We ran r2SCAN (VASP, relaxed) on Ga for Si in plane 2 (site 1, with 1 Ge and 3 Si as neighbours) at a contact of amorphous Ti0.62(Si,Ge)0.38 on Si0.5Ge0.5, sample 3 and found that its energy of segregation from the bulk is -0.301 eV, its electron barrier height shift is 0.112 eV and its extra volume due to the impurity atom is 0.528 Å^3. We ran PET-MAD (a learned potential, unrelaxed) on As for Si in the film (site 7, with 5 Ti and 3 Si as neighbours) at a contact of amorphous Ti0.50Si0.50 on Si, sample 11 and found that its energy of segregation from the bulk is 0.202 eV. When substitutional Ga on Si site 4 of plane 4, with 4 Si nearest neighbors, in sample 1 of an amorphous Ti0.33Si0.67 contact to Si is calculated with PET-MAD (a learned potential, unrelaxed), the energy of segregation from the bulk is -0.0273 eV. We ran r2SCAN (VASP, relaxed) on Sn for Si in plane 4 (site 1, with 4 Si as neighbours) at a contact of amorphous Ni0.50Si0.50 on Si, sample 2 and found that its energy of segregation from the bulk is 0.173 eV, its electron barrier height shift is -0.0303 eV and its extra volume due to the impurity atom is 7.84 Å^3. We ran r2SCAN (VASP, relaxed) on As_Ge at the a-Ti0.50(Si,Ge)0.50/Si0.5Ge0.5 contact (plane 2, site 1, 2 Ge + 2 Si neighbours, sample 2) and found that its energy of segregation from the bulk is -0.567 eV, its electron barrier height shift is -0.0876 eV and its extra volume due to the impurity atom is 2.64 Å^3. We ran r2SCAN (VASP, relaxed) on In for Si in plane 1 (site 1, with 3 Ti and 3 Si as neighbours) at a contact of amorphous Ti0.50Si0.50 on Si, sample 11 and found that its energy of segregation from the bulk is -1.53 eV, its electron barrier height shift is 0.0245 eV and its extra volume due to the impurity atom is 7.42 Å^3. When Sb_Si at the a-Ti0.50Si0.50/Si contact (sample 14, plane 2, site 3, neighbours: 2 Ti, 4 Si) is calculated with r2SCAN (VASP, relaxed), the energy of segregation from the bulk is -0.985 eV, the electron barrier height shift is -0.0403 eV and the extra volume due to the impurity atom is 11.3 Å^3. When S_Ge on the film side of the a-Ti0.33(Si,Ge)0.67/Si0.5Ge0.5 contact (sample 1, site 1, neighbors: 1 Ti + 3 Ge + 1 Si) is calculated with r2SCAN (VASP, relaxed), the energy of segregation from the bulk is -2.32 eV, the electron barrier height shift is -0.0557 eV and the extra volume due to the impurity atom is 18.2 Å^3.